Simulation summary

At the GGA-PBEsol level, the (010) surface of BaCaZn (C2/m) (8.8 Å film) shows a work function φ of 2.59 eV.